| Crystal | Symmetry | Functional | Remark | VRu–CrRu mixing energy (Pm-3m endmembers as reference) [meV/atom] |
|---|---|---|---|---|
| VCrRu2 | No. 123 | r²SCAN | doubtful: the cell and its end members may not have kept one structure | -64.24 |
| VCr3Ru4 | No. 229 | PET-OMat-S (machine-learned potential) | doubtful: the cell and its end members may not have kept one structure | -13.99 |